First-principles data

Ti solutes at the symmetric Σ11 (332)[1-10] tilt boundary in fcc Cu, areal solute density 0.83 atoms/nm² | RPBE (remark: the same calculation in r2SCAN missed its lab check) | ΔE_seg of the lowest-energy segregation site vs. the most stable bulk Cu site (negative = favourable): -0.23 eV